First-principles data

glassy ZrSiO4, reaction Si-O + H2O → Si-OH + H-O of one molecule with one Si-O bond, at one 1.64 Å bond picked for a low transition state, with the attacked Si bonded to 4 O, and the leaving O to 1 Si and 2 Zr at angles of 100° and 137° to the bond; r2SCAN+rVV10 (remark: a learned potential made the glass; other bonds change too; the highest of 2 saddles; the attacked bond doesn't fully break); ZPE correction to the TS energy (relative to the gas-phase molecule and the empty glass): -0.01 eV
CHCHC adsorbed on the Ir(111) surface; rev-vdW-DF2 (remark: this method missed its lab check); E_f (vs. CH4(g), H2(g)): 2.91 eV
pair of neutral I and Ta atoms in vacuum, lowest electronic state found; scalar-relativistic r2SCAN; excitation energy from the lowest to the next electron configuration found at 1.8 Å: 0.36 eV; excitation energy from the lowest to the next electron configuration found at 2 Å: 0.04 eV; excitation energy from the lowest to the next electron configuration found at 2.2 Å: 0.28 eV; excitation energy from the lowest to the next electron configuration found at 2.4 Å: 0.19 eV
Al(CH3CH(CH2)CH3)3 adsorbed on Al-terminated θ-CuAl2(001) precovered with 1.6 acac per nm², 1.83 nm² cell, acac: acetylacetonate; optB88-vdW//rev-vdW-DF2 (remark: the same calculation in rev-vdW-DF2 missed its lab check on clean surfaces; an adsorbed state may be short-lived); shift in adsorption energy vs. the clean surface (positive if weaker): 0.26 eV
solid Ga(PMe3)H3, molecular crystal, space group P21/m, 2 formula units per primitive cell; PBE0-D4//rev-vdW-DF2 (remark: the same calculation in rev-vdW-DF2 missed its lab check on differences between like compounds); sublimation energy excluding zero-point and thermal contributions: 86.9 kJ mol⁻¹; enthalpy of sublimation at 298 K: 81.4 kJ mol⁻¹; DFT-D4 dispersion term in the electronic sublimation energy: 65.0 kJ mol⁻¹
pair of neutral Xe and Ta atoms in vacuum, lowest electronic state found, the interaction energy over the bare nuclei's repulsion; scalar-relativistic r2SCAN (remark: not checked against measurements; lacks spin-orbit coupling, which matters here); screening function χ at an internuclear separation of 3.25 Å: 2.46e-06; screening function χ at an internuclear separation of 3.5 Å: 5.08e-07
aqueous cleavage of the Si-O bond of SiF-O at a corner of the cage Si4O6, whose other corners bear H (a cluster model of SiO2) by F⁻, 3 further explicit waters, etchant at 1 mol/L, associative path; PBE0-D3(BJ)/SMD//B3LYP-D4 (remark: this method missed its lab check; the change with temperature is unreliable; rough, as its top isn't a saddle); per-bond log10 TST rate (rate in s⁻¹) for 1 M etchant at T = 80 °C: 5.4
reaction Ta(N(CH3)2)* + H* → Ta* + HN(CH3)2* on Al-terminated Al3Ta(110); optB88-vdW//rev-vdW-DF2 (remark: this method puts whole depositions too far uphill); ΔE_rxn (species adsorbed separately): 0.43 eV
conversion of adsorbed CH3CCHC(CH3)O and adsorbed oxygen into adsorbed CH3CCHC(CH2)O and adsorbed OH on Mo(110); rev-vdW-DF2 (remark: this method missed its lab check); reaction barrier referenced to the separately adsorbed reactants: 1.43 eV
(001)-oriented monoclinic HfO2 on amorphous SiO2, O atom (bonded to 1 Si at 1.60 Å and 1 Hf at 1.96 Å with an angle of 131°; 5.5 Å from the defect's centre; 0.6 Å into the amorphous SiO2 from the interface) at interstitial H (charge -1; 0.8 Å into the amorphous SiO2 from the interface) in a stack; HSE (remark: one small model of the interface); ground-state IAO charge of O: -0.83 e
a free-standing (0001) film of 4 cation layers cut from wurtzite (P63mc) ZnO, 2×2 cell, with 1 × (O²⁻ added on the positive face and O²⁻ taken off on the negative face) per 36 Å² cell; r2SCAN on r2SCAN+rVV10 geometries (remark: not checked against measurements; rough, as the bare film leaves this phase); energy of the modified slab minus that of the bare slab, per pair of charges added to the faces: 1.462 eV
regular Hf-O bonding site near the all-amorphous interface of HfO2 on InGa3Zn2O8, 1.7 Å into the amorphous HfO2 from interface 1, total charge 0, reaction: Hf-O + H2 → Hf-H + H-O; RPBE (remark: one path at one site in one model; not checked against measurements); initial-state energy, EIS, with the lone neutral site and H2 in the gas phase as the energy zero: 0.86 eV; transition-state energy relative to the isolated neutral site and gas-phase H2: 2.14 eV; final-state energy on the reaction path, measured from the unreacted neutral site and isolated H2: 1.47 eV
a-InGaZnO4 (cooling rate 270 K/ps), Ga atom (bonded to 4 O at 1.78 to 2.01 Å), defect-free, quenched sample 1; r2SCAN with semicore states (remark: such values missed their lab check; a learned potential made the glass); ⁷¹Ga QCC (C_Q): 39.1 MHz
Co/Si-terminated CoSi(100) with adsorbed CO; r2SCAN+rVV10//rev-vdW-DF2 (remark: the same calculation in rev-vdW-DF2 missed its lab check on binding energies; the slab's lower magnetic state isn't used); adsorption Gibbs free energy ΔG_ads(T, p) at T = 200 °C and p = 10 Pa, harmonic approximation: -1.10 eV; adsorption Gibbs free energy ΔG_ads(T, p) at T = 300 °C and p = 10 Pa, harmonic approximation: -0.87 eV; adsorption Gibbs free energy ΔG_ads(T, p) at T = 400 °C and p = 10 Pa, harmonic approximation: -0.64 eV
non-crystalline In2O3, In atom (bonded to 4 O; to 5 O without the defect; 2.48 Å from the defect) at an O vacancy (charge 0; the missing O was bonded to 3 In; nearest metals In at 1.8 Å, In at 1.8 Å, In at 2.5 Å, In at 3.4 Å and In at 3.7 Å); LAK on r2SCAN geometries (remark: such values missed their lab check, which had only other elements; a learned potential made the glass); ¹¹⁵In quadrupolar coupling constant C_Q: 338 MHz
the gas-phase reaction ScCl2(OH) → ScCl2 + OH; ωB97M(2)//PBE0-D3(BJ) (remark: not checked against measurements); bond strength as the dissociation enthalpy at T = 298 K: 536.7 kJ mol⁻¹